Computed values

- adsorbate-free Ru(0001), N atom (bonded to 2 H and C, and to Ru of the surface) of intact adsorbed aniline, coverage 0.99 × 10¹⁴ cm⁻²: PBEsol ΔSCF on r2SCAN+rVV10 geometries (remark: its lab check passed, but had no case like this) N 1s core-level binding energy relative to E_F (calibrated against one experimental peak) 400.53 eV
- pristine AlN (10-10) facet, surface N atom (bonded to H and 3 Al; level with the adsorbate-free surface's top heavy atom) beside reacted HBr (split into Br (on Al) and H (on N)), coverage 1.08 × 10¹⁴ cm⁻²: r2SCAN ΔSCF on r2SCAN+rVV10 geometries (remark: its lab check passed, but had no case like this; other products may be lower) N 1s binding energy (referenced to the vacuum level of the adsorbate-free surface, calibrated to one measured line) 402.22 eV, ΔE_B(N 1s) relative to the substrate line 1.12 eV, N 1s initial-state shift vs. the substrate line 0.40 eV, final-state (screening) contribution to the N 1s binding energy shift from the substrate line 0.72 eV
- β-Si3N4 (0001) surface without adsorbates, N atom (in C4H11NSi; bonded to 2 C and Si, and to Si of the surface) of reacted SiMe3(NMe2) (split into C4H11NSi (on N and Si), H (on N) and CH3 (on Si)), coverage 0.67 × 10¹⁴ cm⁻²: r2SCAN ΔSCF on r2SCAN+rVV10 geometries (remark: its lab check passed, but had no case like this; the surface is metastable, as it has a lower form; other products may be lower) N 1s binding energy (referenced to the vacuum level of the adsorbate-free surface, calibrated to one measured line) 406.52 eV, ΔE_B(N 1s) relative to the substrate line 3.89 eV, N 1s initial-state shift vs. the substrate line 3.55 eV, final-state (screening) contribution to the N 1s binding energy shift from the substrate line 0.34 eV
- α-cristobalite SiO2(101) surface with 4.9 single silanol groups per nm², N atom (in C12H33N4Ti; bonded to 2 C and Ti; N-C 1.45 to 1.46 Å, N-Ti 1.90 Å; one of 2 alike) of reacted Ti(NEtMe)4 (turned into C12H33N4Ti (with H from the slab, on O)), coverage 0.61 × 10¹⁴ cm⁻²: HSE06 ΔSCF on r2SCAN+rVV10 geometries (remark: its lab check passed, but had no case like this; other products may be lower) N 1s binding energy (referenced to the vacuum level of the adsorbate-free surface, calibrated to one measured line) 402.99 eV
- clean wurtzite ZnO(10-10), N atom (in C2H6N; bonded to 2 C, and to 2 Zn of the surface; one of 2 alike) of the adsorbed product of the step Hf(NMe2)3* → Hf(NMe2)2* + NMe2* (earlier: Hf(NMe2)4 dissociates at its bond to NMe2), coverage 0.75 × 10¹⁴ cm⁻²: r2SCAN ΔSCF on r2SCAN+rVV10 geometries (remark: its lab check passed, but had no case like this; the product may have lower forms) N 1s binding energy (referenced to the vacuum level of the adsorbate-free surface, calibrated to one measured line) 403.56 eV
- amorphous HfO2 with 6.7 OH per nm², N atom (bonded to 2 H and N; accepting an H bond from O, donating an H bond to O) of intact adsorbed N2H4, coverage 0.84 per nm²: r2SCAN ΔSCF on r2SCAN+rVV10 geometries (remark: its lab check passed, but had no case like this; one small patch, and a learned potential made the glass) N 1s binding energy (referenced to the vacuum level of the adsorbate-free surface, calibrated to one measured line) 405.43 eV
- clean α-Al2O3(0001) slab, N atom (bonded to 2 C and Zr) of intact adsorbed Zr(NEtMe)4, coverage 0.73 × 10¹⁴ cm⁻²: HSE06 ΔSCF on r2SCAN+rVV10 geometries (remark: its lab check passed, but had no case like this) N 1s binding energy (referenced to the vacuum level of the adsorbate-free surface, calibrated to one measured line) 402.70 eV
- amorphous InGaZnO4 with 6.9 OH per nm², N atom (in C8H25N4Zr; bonded to 2 C and Zr, and to Ga of the surface) of reacted Zr(NMe2)4 (turned into C8H25N4Zr (with H from the slab, on Ga and O)), coverage 0.86 per nm²: r2SCAN ΔSCF on r2SCAN+rVV10 geometries (remark: its lab check passed, but had no case like this; one small patch, and a learned potential made the glass; the surface is metastable, as it has a lower form; other products may be lower) N 1s binding energy (referenced to the vacuum level of the adsorbate-free surface, calibrated to one measured line) 403.30 eV